Calculated properties

| crystal | symmetry | case | method | remark | E_form [eV per atom] |
|---|---|---|---|---|---|
| TaPtSe5 | Cmcm | freestanding sheet, layer count 1 | r2SCAN | doubtful: it includes the strain energy of another functional's geometry | -0.6 |
| Sn5Ge7 | Cm | - | r2SCAN+D3(BJ)-ATM | - | 0.1 |
| MgYSc2Zn4 | R-3m | - | HSE06 | doubtful: it includes the strain energy of another functional's geometry | -0.3 |
| PbSn5S6 | C2/m | - | PET-MAD-S 1.6 (machine-learned potential) | - | -0.5 |
| Ta2WS5Se | Cm | sheet, 1 layer | r2SCAN+rVV10 | - | -1.0 |
| Zr4RhGe | I422 | - | HSE06 | doubtful: it includes the strain energy of another functional's geometry | -0.7 |
| SrGa2Al | Pnma | - | WC | doubtful: it includes the strain energy of another functional's geometry | -0.5 |
| SrCaB4C4 | I422 | - | PET-OMat-S (machine-learned potential) | - | -0.3 |
| BaCa3Sr2Fe2O12 | P-4 | - | PBEsol | - | -2.1 |
| Y6Lu2O | Fm-3m | - | vdW-DF2 | doubtful: it includes the strain energy of another functional's geometry | -0.7 |
| La3Pd2Au3 | Cmcm | - | LDA | doubtful: it includes the strain energy of another functional's geometry | -0.8 |
| BaNiO2 | P3_121 | - | HSE06 | - | -2.0 |
| Sn3Se2S4 | P-1 | - | LDA | doubtful: it includes the strain energy of another functional's geometry | -0.5 |
| Ca2SCl2 | R-3m | - | r2SCAN+D4 | doubtful: it includes the strain energy of another functional's geometry | -2.6 |
| MnFe6Al5 | Cmmm | - | HSE06 | doubtful: it includes the strain energy of another functional's geometry | 0.1 |
| HfZr2NbN4 | R3m | - | r2SCAN | - | -1.7 |